Crystal  Case  Theory  Remark  Result
amorphous In-Ga-Zn-O (In:Ga:Zn = 3:1:1)  O atom (neighbours Ga at 2.08 Å (which has 4 O), In at 2.09 Å (5 O), In at 2.19 Å (6 O), In at 2.31 Å (6 O); 2.68 Å from the defect) at an O vacancy holding one H (charge +1; as H on metal; the missing O was bonded to 2 In and 1 Ga; nearest metals Ga at 1.8 Å, In at 2.1 Å, In at 2.6 Å, In at 3.2 Å and In at 3.7 Å)  HSE06 on r2SCAN geometries  such values missed their lab check; a learned potential made the glass  C_Q (e²qQ/h) of ¹⁷O 1.24 MHz; η_Q 0.86
amorphous In-Zn oxide (In:Zn = 1:2)  O atom (bonded to 3 Zn; 2.63 Å from the defect) at an O vacancy (charge 0; the missing O was bonded to 3 Zn; nearest metals Zn at 1.5 Å, Zn at 1.7 Å, Zn at 1.7 Å, Zn at 2.9 Å and Zn at 3.2 Å)  HSE06 on r2SCAN geometries  such values missed their lab check; a learned potential made the glass  C_Q (e²qQ/h) of ¹⁷O 4.91 MHz
amorphous In-Ga-Zn oxide (In:Ga:Zn = 1:3:6)  O atom (bonded to 1 In, 1 Ga and 2 Zn; 2.68 Å from the defect) at an O vacancy holding one H (charge -1; as H on metal; the missing O was bonded to 3 In and 1 Zn; nearest metals In at 2.1 Å, Zn at 2.3 Å, In at 2.4 Å, In at 2.4 Å and In at 3.1 Å)  r²SCAN  such values missed their lab check; a learned potential made the glass; it may ionize in a larger cell; metals trap two of the electrons, and in HSE06 such forms are almost never as stable as charge +1  C_Q (e²qQ/h) of ¹⁷O -1.48 MHz; η_Q 0.48
amorphous GaZnO_x (Ga/Zn = 2/1)  O atom (bonded to 3 Ga at 1.84 to 1.93 Å), quenched structure 6, no defects  r2SCAN with semicore states  such values missed their lab check; a learned potential made the glass  C_Q (e²qQ/h) of ¹⁷O 5.57 MHz
amorphous InZnO_x (In/Zn = 1/5)  O atom (bonded to 4 Zn; 3.62 Å from the defect) at interstitial H (charge -1; as H on metal; nearest metals Zn at 1.7 Å, In at 1.9 Å, In at 2.8 Å, Zn at 2.8 Å and Zn at 2.9 Å)  r²SCAN  such values missed their lab check; a learned potential made the glass; usually not the lowest form at this charge; the sign means little, as η is near 1  C_Q (e²qQ/h) of ¹⁷O 0.63 MHz; η_Q 0.99
amorphous In-Ga-Zn-O (In:Ga:Zn = 1:3:2)  O atom (bonded to 1 Ga and 3 Zn at 1.81 to 2.17 Å), quenched structure 8, no defects  r2SCAN with semicore states  such values missed their lab check; a learned potential made the glass  C_Q (e²qQ/h) of ¹⁷O 3.67 MHz
amorphous Ga-Zn oxide (Ga:Zn = 1:1)  O atom (bonded to 1 Ga and 2 Zn at 1.83 to 1.92 Å), defect-free, quenched sample 7  r2SCAN with semicore states  such values missed their lab check; a learned potential made the glass  C_Q (e²qQ/h) of ¹⁷O 5.20 MHz
amorphous In-Zn oxide (In:Zn = 5:1)  O atom (bonded to 4 In at 2.19 to 2.44 Å), defect-free, quenched sample 4  r2SCAN with semicore states  such values missed their lab check; a learned potential made the glass  C_Q (e²qQ/h) of ¹⁷O 2.56 MHz
amorphous In-Zn oxide (In:Zn = 1:3)  O atom (bonded to 1 In and 3 Zn; to 1 In and 4 Zn without the defect; 3.80 Å from the defect) at an O vacancy with one H 4.1 Å away (charge -1; as H on metal; the missing O was bonded to 1 In and 3 Zn; the metals nearest to the vacant site are In at 1.4 Å, Zn at 1.8 Å, Zn at 2.1 Å, Zn at 2.7 Å and Zn at 3.3 Å)  LAK on r2SCAN geometries  such values missed their lab check; a learned potential made the glass; it may ionize in a larger cell; metals trap two of the electrons, and in HSE06 such forms are almost never as stable as charge +1  C_Q (e²qQ/h) of ¹⁷O 2.27 MHz
amorphous InGaO_x (In/Ga = 1/2)  O atom (bonded to 2 In and 1 Ga; 2.91 Å from the defect) at interstitial H (charge +1; as a hydroxyl; nearest metals Ga at 2.5 Å, In at 2.6 Å, Ga at 2.6 Å, In at 2.7 Å and In at 2.9 Å)  LAK on r2SCAN geometries  such values missed their lab check; a learned potential made the glass  C_Q (e²qQ/h) of ¹⁷O 4.18 MHz
amorphous In-Ga-Zn-O (In:Ga:Zn = 5:1:3)  O atom (bonded to 3 In and 1 Zn; 3.19 Å from the defect) at an O vacancy with one H 2.5 Å away (charge -1; as H on metal; the missing O was bonded to 3 In and 1 Zn; the metals nearest to the vacant site are In at 1.6 Å, In at 1.8 Å, Zn at 2.7 Å, In at 2.7 Å and In at 3.3 Å)  LAK on r2SCAN geometries  such values missed their lab check; a learned potential made the glass; metals trap two of the electrons, and in HSE06 such forms are almost never as stable as charge +1  C_Q (e²qQ/h) of ¹⁷O 3.21 MHz
amorphous In-Ga-Zn-O (In:Ga:Zn = 5:1:6)  O atom (bonded to 3 In and 1 Zn at 2.04 to 2.31 Å), quenched structure 6, no defects  r2SCAN with semicore states  such values missed their lab check; a learned potential made the glass  C_Q (e²qQ/h) of ¹⁷O 2.83 MHz